Computed values

With HSE06, we obtain for MgCdO₂ (Pmmn) a theoretical VBM–CBM gap of 2.55 eV.
With r2SCAN+rVV10, we obtain for CsCuAm₂S₄ (Cmcm) a theoretical VBM–CBM gap of 0.00 eV.
Calculations on RuPdZnSn (Pmmm) with HSE06 yield a theoretical VBM–CBM gap of 0.00 eV.
Calculations on K2SiO3 (P21/c) with HSE06 yield a theoretical VBM–CBM gap of 5.55 eV.